DFT results

Cl substituting for Al at the coincidence interface of Al3Sc(111) with N-terminated TiN(111), 1 solute per 0.87 nm², 1:4 surface unit cell match, twist angle 0°, TiN strain -3.4% and -3.4%; r2SCAN (remark: not checked against measurements; an idealized interface, with no sites tried inside the TiN; the fracture surfaces are metastable; the conductor would break within itself first); E_seg,FS (substitutional site in bulk Al3Sc, solute on the Al3Sc fracture surface, negative if favourable) -3.37 eV
alpha-quartz SiO2, Ir_Si defect; r2SCAN; nearest-neighbor Ir-O distance (charge state +2) 1.81 Å; Ir displacement from the ideal lattice site, charge state +2 0.06 Å; nearest-neighbor Ir-O distance (charge state +1) 1.81 Å; Ir displacement from the ideal lattice site, charge state +1 0.21 Å; nearest-neighbor Ir-O distance (charge state 0) 1.91 Å; Ir displacement from the ideal lattice site, charge state 0 0.01 Å
Al(NMe2)3 adsorbed on β-Si3N4(0001) with 6.0 NH2 and 6.0 NH per nm², associative (non-dissociative) adsorption at 0.67 nm⁻²; r2SCAN+rVV10; energy cost of deforming the surface to its adsorbed geometry 0.43 eV; adsorbate contribution to the deformation energy 1.20 eV; interaction energy of the deformed adsorbate and surface -3.02 eV; nonlocal dispersion contribution to the adsorption energy -0.58 eV
gas-phase dissociative ionization e⁻ + Si(NH2)(OMe)2 → Si(NH2)(OMe)⁺ + OCH3 + 2 e⁻; PBE0-D3(BJ)//ωB97X-D3(BJ) (remark: not checked against measurements); reaction threshold energy from thermochemistry at 0 K 10.94 eV
amorphous In-Ga-Zn oxide (In:Ga:Zn = 1:1:2), O atom (neighbours Zn at 1.94 Å (which has 4 O), In at 2.13 Å (5 O), In at 2.27 Å (4 O), In at 2.38 Å (5 O); 3.78 Å from the defect) at an O vacancy (charge 0; the missing O was bonded to 2 In and 1 Ga; nearest metals In at 2.0 Å, In at 2.4 Å, Ga at 2.6 Å, Zn at 3.1 Å and In at 3.8 Å); HSE06 on r2SCAN geometries (remark: such values missed their lab check; a learned potential made the glass); ¹⁷O C_Q 2.27 MHz; asymmetry parameter η of the electric field gradient tensor 0.54
4H-SiC, W_i diffusion, path: the lowest for long-range travel within one plane, charge 0; PBEsol (remark: a rival form or path lies close; not checked against measurements); ΔP_min, lowest principal value of the transition-state elastic dipole tensor less the orientational average of the ground-state one (P > 0 for expansion) -7.4 eV; intermediate principal value of the saddle-point elastic dipole tensor relative to the orientation-averaged ground state (positive = expansive) 3.6 eV; maximum eigenvalue of the elastic dipole difference P_saddle − ⟨P_gs⟩, with ⟨ ⟩ the average over orientations (positive = expansive) 27.5 eV
gas-phase dissociative electron attachment e⁻ + Mo(NtBu)Cl → Mo(NtBu)⁻ + Cl; r2SCAN-D4//ωB97X-D3(BJ) (remark: not checked against measurements); reaction threshold energy from thermochemistry at 0 K 4.44 eV
gaseous B2H6, name: diborane; CCSD(T)//ωB97X-D3(BJ) (remark: not checked against measurements; the ion is at best metastable); adiabatic electron affinity (anion optimises to a rearranged structure) -0.18 eV; VDE of the rearranged anion 2.82 eV
appearance of F⁺ from gaseous PHF under electron impact (co-products: PH + 2 e⁻); r2SCAN-D4//ωB97X-D3(BJ) (remark: not checked against measurements); reaction threshold energy from thermochemistry at 0 K 22.20 eV
otherwise hydrogen-saturated 2×1 silicon (001) surface, band of the rock of SiH3 bonded to Si (mixed with the motion of the slab's own bonds; 4 modes per cell) at the reacting site after the step Si2H6(g) → SiH3* + SiH3* (at the two atoms of one dimer (bare Si and bare Si)), 2.4 nm² surface cell; PBEsol (remark: not checked against measurements; the product may have lower forms; rough, from few k-points); I_IR per cell (in-plane, x + y) 41 km/mol
dissociative attachment of a free electron to SbI2 (gas phase, products SbI⁻ and I); B2GP-PLYP-D3(BJ)//ωB97X-D3(BJ) (remark: not checked against measurements); reaction threshold energy from thermochemistry at 0 K 0.46 eV
near-interface O vacancy in Al2O3/Si(001), 6.7 Å into the amorphous Al2O3 film, measured from interface 1 (top (001) surface of Si in contact with Al2O3), site with 3-fold coordination to Al; r2SCAN (remark: one site in one model; includes a wider rearrangement of the stack; not converged with the cell's size; a lower structure may be missing; the same calculation in HSE06 missed its lab check); effective correlation energy U (negative for negative-U behavior), charge state +1 0.08 eV
amorphous InGaZnO4 (a-InGaZnO4), O atom (neighbours Ga at 1.84 Å (which has 4 O), Zn at 1.87 Å (4 O), Zn at 1.94 Å (5 O); 2.57 Å from the defect) at interstitial H (charge 0; as H on metal; nearest metals Zn at 2.0 Å, Ga at 2.5 Å, Zn at 2.6 Å, Ga at 2.8 Å and Ga at 3.2 Å); HSE06 on r2SCAN geometries (remark: a learned potential made the glass; the structure isn't a minimum in HSE06; this form is never the stable one in HSE06); one-third of the trace of the ¹⁷O hyperfine tensor -14.7 MHz; principal ¹⁷O HFCC (smallest in magnitude) -6.0 MHz; ¹⁷O hyperfine coupling A_yy (intermediate-magnitude principal value) -6.2 MHz; ¹⁷O hyperfine principal value (largest in magnitude) -32.0 MHz
amorphous oxide of Ga and Zn in the atomic ratio 1:1, O atom (neighbours Ga at 1.86 Å (which has 4 O), Ga at 1.88 Å (4 O), Zn at 2.12 Å (5 O); H at 2.27 Å; 2.27 Å from the defect) at interstitial H (charge 0; as H on metal; nearest metals Zn at 1.8 Å, Zn at 1.9 Å, Ga at 2.5 Å, Ga at 3.2 Å and Zn at 3.5 Å); HSE06 on r2SCAN geometries (remark: a learned potential made the glass; the structure isn't a minimum in HSE06; this form is never the stable one in HSE06); one-third of the trace of the ¹⁷O hyperfine tensor -24.9 MHz; principal ¹⁷O HFCC (smallest in magnitude) -8.9 MHz; ¹⁷O hyperfine coupling A_yy (intermediate-magnitude principal value) -9.3 MHz; ¹⁷O hyperfine principal value (largest in magnitude) -56.4 MHz
first intermediate in the aqueous cleavage of the Si-N bond of Si(NH2)2(OH)-NHSiH3 (a cluster model of silicon nitride) by OH⁻ with N(CH3)4⁺, 3 further explicit waters, etchant at 1 mol/L, its parts already together, associative path; at this point: adduct; B3LYP-D4/C-PCM; Si–N_LG distance (LG: leaving group) 1.760 Å
an isolated pair of neutral Sr and W atoms, lowest electronic state found; scalar-relativistic r2SCAN; energy of the HOMO with the atoms 2.4 Å apart -2.63 eV; energy of the HOMO with the atoms 2.6 Å apart -3.28 eV; energy of the HOMO with the atoms 2.8 Å apart -3.33 eV
elementary step CH2C(C)CHC* → CH2CCHC* + C* over Ru(0001) in the presence of 9.8 preadsorbed O* per nm², supercell area of 1.02 nm²; RPBE//rev-vdW-DF2 (remark: not checked against measurements; the layer rearranges into a higher form than its reference, and a lower one may exist); Δ_rE for separately adsorbed species 1.15 eV
the reaction Rh(CH3CH(CH2)CH3)(PF3)2* → Rh(PF3)2* + CH3CH(CH2)CH3* on Al/Rh-terminated RhAl(110); harmonic transition-state theory on rev-vdW-DF2 (remark: this method missed its lab check on barriers); log10(k_1/s⁻¹), forward step, T = 200 °C 7.9; log10(k_1/s⁻¹), forward step, T = 300 °C 8.8; log10(k_1/s⁻¹), forward step, T = 400 °C 9.4; base-10 logarithm of the per-site reverse rate constant in s⁻¹ at 300 °C and unit coverages 4.3
TiI3 adsorbed on Si/Ti-terminated C54-TiSi2(131) (axes a < b < c); detailed balance with unit sticking on optB88-vdW//rev-vdW-DF2 (remark: the same calculation in rev-vdW-DF2 missed its lab check on binding energies); log₁₀ of the desorption rate coefficient in s⁻¹ at 200 °C -29.2; log₁₀ of the desorption rate coefficient in s⁻¹ at 300 °C -21.0; log₁₀ of the desorption rate coefficient in s⁻¹ at 400 °C -15.2
freestanding Hf0.5Zr0.5O2 membrane with (100) faces and 6 cation layers, derived from the polar oIII polymorph (Pca2_1), polar axis: c, cation order: alternating Hf/Zr planes, cell: 2×1, adsorbates: none; r2SCAN+rVV10 (remark: not checked against measurements; the k-mesh can miss a band edge); χ (bulk CBM, P⁺ surface) 3.30 eV; bulk-referenced electron affinity (negative polarization face) 4.02 eV
Mo(CO)6/AlN(0001) with NH2 and NH3 on the top-layer Al atoms in a 3:1 ratio, associative (non-dissociative) adsorption at 1.00 nm⁻²; r2SCAN+rVV10 (remark: the slab has an unscreened polarization field); energy cost of deforming the surface to its adsorbed geometry 0.01 eV; adsorbate contribution to the deformation energy 0.01 eV; interaction energy of the deformed adsorbate and surface -0.47 eV; nonlocal dispersion contribution to the adsorption energy -0.34 eV
Ga-P bond breaking by HCl(aq) in GaP modeled as a GaCl2(H2O)-PH2 cluster, 1 M pre-complexed etchant, +3 explicit H2O, new metal-ligand bond forms first; LC-ωPBE-D3(BJ)/SMD//B3LYP-D4 (remark: this method missed its lab check; includes the metal's uptake of water; the metal may hold too few waters); Gibbs free energy of the reactant complex relative to the separated reactants at 25 °C 5.5 kJ mol⁻¹; ΔG(TS1) vs. separated reactants (H transfer, 25 °C) 22.9 kJ mol⁻¹; Gibbs energy of the first intermediate relative to the separated reactants (with the bond whole and no new group other than water on the metal, 25 °C) -7.3 kJ/mol; G(TS2) − ΣG(isolated reactants) for the Ga–Cl bond-forming step at 25 °C 10.8 kJ mol⁻¹; ΔG(IM2) relative to isolated reactants (bond unbroken, new metal-bound group other than H₂O, T = 25 °C) -25.1 kJ mol⁻¹; ΔG_PC relative to isolated reactants (T = 25 °C) -42.0 kJ mol⁻¹
V_O–2F complex near the interface of a-HfO2 on a-InGa3Zn2O8, 6.3 Å from interface 1 on the amorphous InGa3Zn2O8 side; HSE06 (remark: one site in one model; a nearby site is lower; a lower state of another sort isn't counted; a lower structure may be missing; not checked against measurements); energy released on binding 2 free F atoms, for E_F = E_VBM of amorphous InGa3Zn2O8 4.43 eV; binding energy of 2 F relative to free atoms (positive = bound), with the Fermi level at midgap of amorphous InGa3Zn2O8 7.29 eV
O vacancy near the amorphous Al2O3/amorphous InGa3Zn2O8 interface, 1.9 Å from interface 2 in a-Al2O3, coordinated by 2 Al; HSE06 (remark: one site in one model); total spin magnetisation in charge state +1 1 μB; minimum Al–Al distance across the vacancy (q = +1) 4.07 Å; highest Hirshfeld atomic spin density, on Al, q = +1 0.50 μB
aqueous-phase H⁺ dissociation step from H3P2O7⁻ to H2P2O7²⁻, ligand, in any protonation state: pyrophosphate; PBE0-D3(BJ)/SMD//B3LYP-D4 with no outer waters and a literature proton hydration energy (remark: the same calculation in ωB97M-V/SMD missed its lab check; the method's mean absolute error on like measurements is 3.8 log units); negative base-10 logarithm of the acid dissociation constant at 25 °C 3.3
bare NiSi(010), in the setting Pnma, whose b is the shortest axis, Si atom (in C6H18N3Si; bonded to 3 N, and to Si of the surface) of reacted SiH(NMe2)3 (split into C6H18N3Si (on Si) and H (on Ni)), coverage 0.89 per nm²; PBEsol ΔSCF on r2SCAN+rVV10 geometries (remark: its lab check passed, but had no case like this; the thin slab distorts; the surface is metastable, as it has a lower form; other products may be lower); binding energy E_b of the silicon 2p3/2 level with respect to the Fermi energy after calibration to one experimental line 101.40 eV; Si 2p3/2 binding energy shift relative to the substrate peak 1.63 eV
gas-phase dissociation InMe2(PH3)⁺ → InMe(PH3) + CH3⁺; ωB97M-V//ωB97X-D3(BJ) (remark: not checked against measurements); reaction energy for dissociation at 0 K 5.69 eV
anatase-phase TiO2 with 4 Al substituted for Ti and 2 O atoms removed in a cell of 12 formula units, energetically most favorable arrangement found, stress-free (C2/c), referred to the ideal anatase cell with a ≤ b; PBEsol on r2SCAN+rVV10 geometries (remark: this method missed its lab check); aa component of the electronic dielectric tensor 4.79; high-frequency dielectric constant along b 4.68; clamped-ion dielectric constant in the c direction 4.99
the reaction CH2CCH2* → CH2CCH* + H* on Al-terminated θ-CuAl2(001); r2SCAN+rVV10//rev-vdW-DF2 (remark: not checked against measurements); Δ_rE for separately adsorbed species 0.46 eV
a-TiO2 with a surface OH coverage of 4.1 per nm², reaction Hf(NMe2)4 → Hf(NMe2)3* + NMe2* (Hf(NMe2)4 = tetrakis(dimethylamido)hafnium), supercell area 1.46 nm², p_gas = 10 Pa; transition-state theory on r2SCAN+rVV10 (remark: this method missed its lab check on sticking probabilities; one patch of a glass that a learned potential made; the product can fall back, so it assumes a further step that takes 1 s; with estimated vibrations); common logarithm of the net per-site reaction rate in s⁻¹ at 150 °C, competition from other reactions ignored -8.3; common logarithm of the net per-site reaction rate in s⁻¹ at 250 °C, competition from other reactions ignored -6.4; common logarithm of the net per-site reaction rate in s⁻¹ at 350 °C, competition from other reactions ignored -6.9; common logarithm of the net per-site reaction rate in s⁻¹ at 450 °C, competition from other reactions ignored -8.6
gas-phase ion-pair formation e⁻ + SiH2(OtBu) → SiH2⁻ + OtBu⁺ (rearranged) + e⁻; PBE0-D3(BJ)//ωB97X-D3(BJ) (remark: not checked against measurements); reaction threshold energy from thermochemistry at 0 K 8.47 eV
an isolated pair of neutral Li and Cl atoms, lowest electronic state found, spin-unrestricted; scalar-relativistic LDA (remark: unlike r2SCAN's); number of spin-up minus spin-down electrons with the atoms 0.1 Å apart 0.00